First-principles data

- monoclinic TaSn3S6Se2 (space group #6), sheet, 2 layers: r2SCAN+D3(BJ) calculated band gap 0.0 eV
- tetragonal Y2Pd2Au (space group #127): DFT (PBEsol) calculated band gap 0.0 eV
- tetragonal Sr2AgZn (space group #123): r2SCAN+SOC calculated band gap 0.0 eV
- tetragonal Ag7Cu (space group #123): hybrid DFT (HSE06) calculated band gap 0.0 eV
- orthorhombic gallium arsenate (space group #20): DFT (PBEsol) calculated band gap 3.4 eV
- hexagonal La3PdGa3Ge2 (space group #189): hybrid DFT (HSE06) calculated band gap 0.0 eV
- orthorhombic ordered Sn1.5Si1.5N4 (space group #44): DD-PBE0 calculated band gap 2.9 eV
- hexagonal Ti4AlSnC2 (space group #187): HSE12s calculated band gap 0.0 eV
- orthorhombic Sr4STe2Se (space group #65): DFT (r2SCAN) calculated band gap 2.3 eV
- La4SnSe3 (space group I4/mmm): r2SCAN+SOC calculated band gap 0.0 eV
- (001) monoclinic V5Se2S2 surface (space group #12), 6.4 Å film: DFT (r2SCAN) (remark: doubtful) calculated band gap 0.0 eV
- YSc5Ga6O18 (space group P3): hybrid DFT (HSE06) calculated band gap 4.9 eV